formula & system & theory & remark & assigned motion's contribution to the vibrational band [%] \\
\hline
α-cristobalite SiO$_2$(101) surface with 4.9 single silanol groups per nm² & band of the torsion of OH bonded to Si (mixed with the Si-O stretch of OH bonded to Hf and Si; one mode per cell) at the reacting site after the step O-HfCl2(OH)* + H2O → O-HfCl(OH)2* + HCl (earlier: HfCl4 binds at O-H and loses Cl as HCl, then H2O replaces the grafted group's Cl with OH, releasing HCl), 1.6 nm² cell & r2SCAN+rVV10 & the product may have lower forms & 36 \\